Computed values

- CSi₃(11-20) surface [No. 156], slab thickness = 6.8 Å: optB88-vdW ionization energy 4.72 eV